Calculated properties

Compound; Space group; Functional; Heat of formation [eV atom⁻¹]
TaNb3V2Se16S2; Pm; r2SCAN+rVV10; -0.75
Al2TiO4; Fd-3m; r2SCAN+U; -3.03